Calculated properties

Formula, Symmetry, Method, net magnetic moment μ [Bohr magnetons per atom]
La₂Re₃O₉, I23, HSE06, 0.00